First-principles data

Within r²SCAN, a neutral C vacancy (next to 3 Al and 3 Ti) in Al4Ti2C5 (R-3m) (33-atom cell) is found to have an average outward displacement of the defect's nearest neighbors of 0.142 Å and a max. displacement of host atoms of 0.176 Å. Within r²SCAN, a Mg_{Al}^0 center in Mg2Ir5AlB2 (#127) (supercell size: 40 atoms) is found to have an average outward displacement of the defect's nearest neighbors of 0.036 Å and a max. displacement of host atoms of 0.039 Å. Within r²SCAN, a Vac_{La}^0 center in La2ZnCrO6 (#148) (supercell size: 40 atoms) is found to have an average outward displacement of the defect's nearest neighbors of 0.119 Å and a max. displacement of host atoms of 0.154 Å. A neutral Ge vacancy (5-fold site) in La2Pd4Ge3Si (P-4m2) (30-atom cell) was studied in r²SCAN, where its average outward displacement of the defect's nearest neighbors equals 0.078 Å and its max. displacement of host atoms equals 0.105 Å. Within PBEsol, a neutral Si vacancy (next to 3 Ge and 1 Si) in SiGe (P-1) (32-atom cell) is found to have an average outward displacement of the defect's nearest neighbors of -0.477 Å and a max. displacement of host atoms of 1.106 Å. Within r²SCAN, a Vac_{La}^0 center in hexagonal LaH3O3 (#176) (supercell size: 28 atoms) is found to have an average outward displacement of the defect's nearest neighbors of -0.234 Å and a max. displacement of host atoms of 0.862 Å. Within PBEsol, a neutral Ge-on-Co antisite (9-fold site) in Co2Ge (P4/nmm) (24-atom cell) is found to have an average outward displacement of the defect's nearest neighbors of 0.041 Å and a max. displacement of host atoms of 0.159 Å. Within r²SCAN, a Ta_{Mo}^0 center in TaNbMoP3 (#8) (supercell size: 36 atoms) is found to have an average outward displacement of the defect's nearest neighbors of 0.023 Å and a max. displacement of host atoms of 0.025 Å. Within r²SCAN, a Vac_{Ga}^0 center (site 3 of 5) in Ba2CuGa7 (#99) (supercell size: 30 atoms) is found to have an average outward displacement of the defect's nearest neighbors of -0.039 Å and a max. displacement of host atoms of 0.239 Å. A neutral Hg vacancy (site 1 of 2) in HgZn2S3 (R3) (24-atom cell) was studied in r²SCAN, where its average outward displacement of the defect's nearest neighbors equals -0.163 Å and its max. displacement of host atoms equals 0.173 Å. A neutral Al-on-As antisite (site 1 of 4) in InAl5P2As4 (P1) (24-atom cell) was studied in r²SCAN, where its average outward displacement of the defect's nearest neighbors equals 0.098 Å and its max. displacement of host atoms equals 0.140 Å. A neutral S-on-Se antisite (site 2 of 3) in Hf2Ta2S5Se3 (P3m1) (36-atom cell) was studied in r2SCAN+D3(BJ), where its average outward displacement of the defect's nearest neighbors equals -0.030 Å and its max. displacement of host atoms equals 0.032 Å. A Vac_{As}^0 center (site 1 of 2) in Y6As3TeS2 (#12) (supercell size: 36 atoms) was studied in r²SCAN, where its average outward displacement of the defect's nearest neighbors equals 0.005 Å and its max. displacement of host atoms equals 0.080 Å. Within r²SCAN, a Vac_{Ge}^0 center (site 2 of 2) in SrGe2 (#166) (supercell size: 24 atoms) is found to have an average outward displacement of the defect's nearest neighbors of -0.395 Å and a max. displacement of host atoms of 0.459 Å. A Vac_{Al}^0 center (next to 10 Al) in YRuAl11 (#2) (supercell size: 26 atoms) was studied in r²SCAN, where its average outward displacement of the defect's nearest neighbors equals -0.079 Å and its max. displacement of host atoms equals 0.216 Å. Within r²SCAN, a Cu_{Al}^0 center (next to 6 Al and 6 Cu) in NiCu2Al2 (#160) (supercell size: 35 atoms) is found to have an average outward displacement of the defect's nearest neighbors of -0.014 Å and a max. displacement of host atoms of 0.037 Å. Within r²SCAN, a neutral Se vacancy in rock-salt PbSe (Fm-3m) (32-atom cell) is found to have an average outward displacement of the defect's nearest neighbors of -0.080 Å and a max. displacement of host atoms of 0.080 Å. A Vac_{Ta}^0 center (next to 1 C and 2 N) in Ta4CN (#12) (supercell size: 36 atoms) was studied in r²SCAN, where its average outward displacement of the defect's nearest neighbors equals 0.057 Å and its max. displacement of host atoms equals 0.073 Å. Within r²SCAN, an Au_{Ni}^0 center (site 2 of 3) in Ni3Au3InSn5 (#156) (supercell size: 36 atoms) is found to have an average outward displacement of the defect's nearest neighbors of 0.136 Å and a max. displacement of host atoms of 0.154 Å. A Mo_{Si}^0 center (next to 1 Mo, 5 Si and 4 Zr) in Zr2MoSi6 (#21) (supercell size: 36 atoms) was studied in r²SCAN, where its average outward displacement of the defect's nearest neighbors equals 0.011 Å and its max. displacement of host atoms equals 0.125 Å. Within r²SCAN, a neutral As vacancy (site 3 of 6) in InGa3Al2As6 (P1) (24-atom cell) is found to have an average outward displacement of the defect's nearest neighbors of -0.096 Å and a max. displacement of host atoms of 0.503 Å. A neutral As-on-Ni antisite in SrNi2As2O8 (R-3) (52-atom cell) was studied in r²SCAN, where its average outward displacement of the defect's nearest neighbors equals 0.096 Å and its max. displacement of host atoms equals 0.169 Å. Within r²SCAN, a Cd_{As}^0 center in CdSnAs2 (#115) (supercell size: 32 atoms) is found to have an average outward displacement of the defect's nearest neighbors of 0.198 Å and a max. displacement of host atoms of 0.334 Å. Within r²SCAN, a P_{As}^0 center (site 1 of 2) in Ga7PAs2Sb4 (#44) (supercell size: 28 atoms) is found to have an average outward displacement of the defect's nearest neighbors of -0.063 Å and a max. displacement of host atoms of 0.069 Å. A Vac_{Ru}^0 center in RuFeIr4 (#47) (supercell size: 36 atoms) was studied in r²SCAN, where its average outward displacement of the defect's nearest neighbors equals -0.024 Å and its max. displacement of host atoms equals 0.054 Å. Within r²SCAN, a Vac_{Zr}^0 center (14-fold site) in Zr4Ru5Ga (#123) (supercell size: 40 atoms) is found to have an average outward displacement of the defect's nearest neighbors of -0.016 Å and a max. displacement of host atoms of 0.172 Å. Within r²SCAN, a Ca_{Pd}^0 center in Ca2Pd3Si (#166) (supercell size: 24 atoms) is found to have an average outward displacement of the defect's nearest neighbors of 0.097 Å and a max. displacement of host atoms of 0.185 Å. A Ge_{Ni}^0 center (4-fold site) in Y2Ni3IrGe4 (#115) (supercell size: 30 atoms) was studied in r²SCAN, where its average outward displacement of the defect's nearest neighbors equals 0.140 Å and its max. displacement of host atoms equals 0.146 Å. Within r²SCAN, a Vac_{Al}^0 center (site 1 of 2) in Al2TaNbO8 (#5) (supercell size: 24 atoms) is found to have an average outward displacement of the defect's nearest neighbors of 0.081 Å and a max. displacement of host atoms of 0.149 Å. Within r²SCAN, a Hf_{Ti}^0 center in HfWTi2O8 (#65) (supercell size: 24 atoms) is found to have an average outward displacement of the defect's nearest neighbors of 0.069 Å and a max. displacement of host atoms of 0.096 Å. Within r²SCAN, a Vac_{Cd}^0 center in ordered Mg0.5Cd0.5S (#115) (supercell size: 32 atoms) is found to have an average outward displacement of the defect's nearest neighbors of -0.020 Å and a max. displacement of host atoms of 0.127 Å. A neutral Mg vacancy in MgCrGaS4 (Imma) (28-atom cell) was studied in r²SCAN, where its average outward displacement of the defect's nearest neighbors equals -0.006 Å and its max. displacement of host atoms equals 0.114 Å.